Simulation summary

According to HSE06, the (11$\bar{2}$0) facet of RaGaAs in P3m1 (film 6.5 angstroms in thickness) has a calculated E$_{g}$^dir of 0.929 eV.